Simulation summary

Calculations on K4SSe [P4/mmm] with PET-OMat-S (machine-learned potential) yield a second-order elastic constant C44 of 7.54 GPa, a VRH Poisson's ratio of 0.300, a longitudinal acoustic velocity (polycrystalline average) of 3.787 km s⁻¹, a polycrystalline transverse sound velocity of 2.022 km s⁻¹ and a θD^el of 202.2 K.